Within detailed balance with unit sticking on r2SCAN+rVV10//rev-vdW-DF2, cyclo[CH$_{2}$CH$_{2}$CH$_{2}$CH$_{2}$CH$_{2}$CH$_{2}$](ads) on Ru(10-11) (remark: the same calculation in rev-vdW-DF2 missed its lab check on binding energies) is found to have a log10 of the rate constant for desorption in s⁻¹ at 200 °C of 5.9, a log10 of the rate constant for desorption in s⁻¹ at 300 °C of 7.5 and a log10 of the rate constant for desorption in s⁻¹ at 400 °C of 8.6.
Within r2SCAN+rVV10, rocksalt MgO with 4 Mg replaced by Be in a supercell of 16 formula units (one quasi-random cell, (001) film clamped to the lattice of NbN, space group P1, pseudocubic axes a ≤ b) (remark: this method missed its lab check; the rock-salt cell is far from its ideal form; r2SCAN+rVV10 missed a lab check of how strain shifts anatase's soft mode) is found to have a soft phonon frequency for polarization along a of 102 cm^-1, a polar soft-mode frequency ω$_{SM}$ along b of 102 cm^-1, a soft-mode frequency along the c axis of 176 cm^-1, a relative weight of the soft mode in the phonon part of the permittivity (E ∥ a) of 0.16, a relative contribution of the soft mode to the lattice dielectric constant along b of 0.12 and a Δε$_{soft}$/ε$_{ion}$ along c of 0.15.
Within HSE06 on r2SCAN geometries, an In atom (bonded to 4 O; to 5 O without the defect; 2.62 Å from the defect) at an O vacancy (charge +2; the missing O was bonded to 3 In; nearest metals In at 2.4 Å, In at 2.6 Å, In at 2.8 Å, In at 3.8 Å and In at 3.9 Å) in non-crystalline In$_{2}$O$_{3}$ (remark: such values missed their lab check, which had only other elements; a learned potential made the glass) is found to have an indium-115 quadrupolar coupling C_Q of 267 MHz.
Ge$_\text{Ga}$-H$_\text{i}$ in GaN (net spin 1 μB at charge +1 and 0 μB at charge 0, in a metastable form at charge 0) was studied in r²SCAN (remark: one charge is never the lowest (negative U); the pair isn't bound at some charges; such values missed their lab check), where its emission FWHM at 0 K for hole capture in charge state 0 equals 0.43 eV.
interstitial oxygen at the coincidence boundary between the (110) face of tetragonal WSi$_{2}$ and the Ti-terminated TiN(111) surface (most stable interstitial site, one solute atom per 0.71 nm², matched at 4:9 surface cells, rotated by 0.2°, TiN strained by 1.2% and 0.4%) was studied in r²SCAN (remark: not checked against measurements; an idealized interface, with no sites tried inside the TiN), where its segregation energy referenced to an interstitial site in bulk WSi$_{2}$ (negative values favor segregation) equals -4.12 eV.
Mo(CO)6 adsorbed on a full inhibitor layer of pivalic acid (bound by tBuCOOH + OH* → C5H9O2* + H2O; 2.8 per nm²), less one molecule per cell, on a-SiO$_{2}$ with a surface OH coverage of 4.1 per nm² (1.45 nm² cell) was studied in transition-state theory on ωB97M-V//r2SCAN+rVV10 (remark: not checked against measurements; one patch of a glass that a learned potential made; the slab has a lower form; with estimated vibrations), where its Arrhenius activation energy for molecular desorption (250 °C) equals 0.61 eV, its log10 of the rate coefficient for molecular desorption in s⁻¹ at 150 °C equals 9.2, its log10 of the rate coefficient for molecular desorption in s⁻¹ at 250 °C equals 10.6 and its log10 of the rate coefficient for molecular desorption in s⁻¹ at 350 °C equals 11.5.
Within TASK, interstitial H near the interfaces of Hf$_{0.5}$Zr$_{0.5}$O$_{2}$ on an interfacial SiO$_{2}$ layer on Si(001) (6.5 Å into the Si from interface 1, the upper (001) face of Si against SiO2, bonded to 2 Si at charge +1, bonded to 1 Si at charge -1) (remark: one site in one model; a metastable level in HSE06; the same calculation in HSE06 missed its lab check) is found to have a 0/-1 CTL with respect to the VBM of Si of 0.61 eV.
Within LAK ΔSCF on r2SCAN geometries, an O atom (neighbours Zn at 1.94 Å (which has 4 O), Zn at 1.95 Å (4 O), In at 2.02 Å (3 O); 2.99 Å from the defect) at an O vacancy holding one H (charge -1; as H on metal; the missing O was bonded to 3 In and 1 Ga; nearest metals In at 2.2 Å, In at 2.2 Å, Ga at 2.6 Å, In at 2.9 Å and In at 3.0 Å) in amorphous In-Ga-Zn-O (In:Ga:Zn = 4:1:1) (remark: not checked against measurements; a learned potential made the glass; metals trap two of the electrons, and in HSE06 such forms are almost never as stable as charge +1; includes a lasting rearrangement of the glass; without the cell's charged background, about 0.2 eV higher per unit of positive charge) is found to have an O 1s BE shift vs. mean O BE of the defect-free film of -0.50 eV.
A Ti$_\text{Ga}$ center in ZnInGaO$_{4}$ (R3m, no. 160) (ordered model, charge +1, no free-carrier scattering, 1e20 defects/cm³, averaged over directions) was studied in PBEsol (partly with r2SCAN force constants) + T-matrix and Boltzmann transport (remark: the same calculation in r2SCAN missed its lab check on dopants that give free carriers; the defect's scattering is probably a little low; the real, disordered material conducts heat much less well; probably a little high, from the phonon mesh), where its drop in κ$_{lat}$ at T = 300 K equals 3.0 % and its Δ(1/κ) at 300 K equals 1.3 m K/kW.
Within r2SCAN-D4//ωB97X-D3(BJ), the gas-phase dissociation GaMe2(CH2tBu) → GaMe2 + CH2tBu (remark: not checked against measurements) is found to have a BDE at 0 K of 2.85 eV.
(dimethylamino)dimethyl(3,3,3-trifluoropropyl)silane adsorbed on amorphous Si3N4 with 4.3 NH2 and 4.3 NH per nm² (1.16 nm² cell) was studied in ωB97M-V//r2SCAN+rVV10 (remark: not checked against measurements; one patch of a glass that a learned potential made; the slab has a lower form), where its energy of molecular adsorption, with negative values meaning bound equals -0.96 eV.
Sb$_\text{Si}$-Se$_\text{Si}$ in Si (charge +1) was studied in r²SCAN (remark: such values missed their lab check; one k-point can split like atoms by about 0.3 eV; the frozen core may make Si's shifts 10 to 20% too large), where its Si 2p binding-energy shift from the defect-free crystal in the initial-state approximation (average of 3 atoms 2.7 Å from the defect center) equals 1.04 eV, its Si 2p binding-energy shift from the defect-free crystal in the initial-state approximation (average of 3 atoms 3.7 Å from the defect center) equals 0.32 eV, its Si 2p binding-energy shift from the defect-free crystal in the initial-state approximation (average of 5 atoms 3.9 Å from the defect center) equals 0.41 eV, its Si 2p binding-energy shift from the defect-free crystal in the initial-state approximation (average of 3 atoms 4.3 Å from the defect center) equals 0.28 eV and its Si 2p binding-energy shift from the defect-free crystal in the initial-state approximation (average of 3 atoms 4.9 Å from the defect center) equals 0.27 eV.